In5Cu (No. 140), Pt substituting for Cu, on 1 of 4 sublattice sites
functional: DFT-HSE06
density of states N(E) averaged over approximately EF ± 0.4 eV: 0.288 states/eV per atom

Cr3Ta13 (No. 38), neutral missing Ta atom (site 3 of 7), supercell of 32 atoms
functional: DFT-HSE06
density of states N(E) averaged over approximately EF ± 0.4 eV: 0.861 states/eV per atom

Nb4N5 (No. 87), Hf substituting for Nb, x_Hf = 6.25%
functional: mBEEF
density of states N(E) averaged over approximately EF ± 0.4 eV: 0.207 states/eV per atom

Sc2CS (No. 194), As substituting for S, on 1 of 8 sublattice sites
functional: DFT-r2SCAN
density of states N(E) averaged over approximately EF ± 0.4 eV: 0.139 states/eV per atom